Crystal, Space group, Method, Result
rhombohedral TiSc2NiO6, R3, r2SCAN+U, maximum sphere-projected spin moment 1.69 μ_B
orthorhombic GaCoLi2F8, Cmmm, r2SCAN+U, maximum sphere-projected spin moment 3.09 μ_B
rhombohedral CoNa6Br8, R-3m, r2SCAN+U+rVV10, maximum sphere-projected spin moment 2.70 μ_B
tetragonal Al2Zn2Ce, I4/mmm, r2SCAN, maximum sphere-projected spin moment 0.95 μ_B
monoclinic RuK4O5, C2, r2SCAN, maximum sphere-projected spin moment 0.87 μ_B
orthorhombic TiAl2Br8, Pnnm, r2SCAN+U+rVV10, maximum sphere-projected spin moment 1.63 μ_B; min E(other magnetic orders) − min E(altermagnetic orders) -1.6 meV per magnetic atom
orthorhombic Rh2NiBa2, Immm, r2SCAN, maximum sphere-projected spin moment 0.35 μ_B
monoclinic GaAu2NiO6, C2/c, r2SCAN+U, maximum sphere-projected spin moment 1.00 μ_B
mu-Fe7Nb6, -, r2SCAN, maximum sphere-projected spin moment 2.72 μ_B
monoclinic UHg2Tl2I6, C2/m, r2SCAN+rVV10, maximum sphere-projected spin moment 2.11 μ_B
monoclinic Mn2CrC, P21/m, r2SCAN, maximum sphere-projected spin moment 2.70 μ_B
monoclinic VAl2Br8, C2/c, r2SCAN+U+rVV10, maximum sphere-projected spin moment 2.59 μ_B
FeVTe2, P21/c, r2SCAN+rVV10, maximum sphere-projected spin moment 2.90 μ_B; min E(other magnetic orders) − min E(altermagnetic orders) -171 meV per magnetic atom
hexagonal Al9Mn2La, P6/mmm, r2SCAN, maximum sphere-projected spin moment 1.71 μ_B
monoclinic MoLaO4, C2/c, r2SCAN+U, maximum sphere-projected spin moment 0.48 μ_B
CoZn5, Cm, r2SCAN, maximum sphere-projected spin moment 1.64 μ_B